Simulation summary

Task: estimate the HSE06 on r2SCAN geometries result for an In atom (neighbours O at 2.04 and 2.05 Å; nearest metal Zn at 3.19 Å; 2.96 Å from the defect) with the most spin in its sphere at an O vacancy holding one H (charge 0; as H on metal; the missing O was bonded to 2 In and 1 Ga; nearest metals Ga at 1.8 Å, In at 2.0 Å, In at 3.0 Å, Zn at 3.1 Å and In at 3.8 Å) in low-density amorphous structure of InGaZnO4 at 4.75 grams per cubic centimetre (remark: not checked against measurements; a learned potential made the glass; this method's Ga and In couplings were 30 to 70% too small in two measured radicals; the isotropic part lacks core polarization; this form is never the stable one in HSE06).
Answer: isotropic ¹¹⁵In hyperfine coupling 6785 MHz, principal ¹¹⁵In hyperfine value (smallest in size) 6657 MHz, principal ¹¹⁵In hyperfine value (middle in size) 6690 MHz and principal ¹¹⁵In hyperfine value (largest in size) 7010 MHz